DFT results

Task: estimate the PBEsol at r2SCAN's lattice result for a silicon–tungsten defect pair (Si_Hf–W_Hf) in monoclinic hafnium oxide (charge +1, C1 symmetry).
Answer: average Si–O bond length over 3 bonds to the defect Si 1.676 Å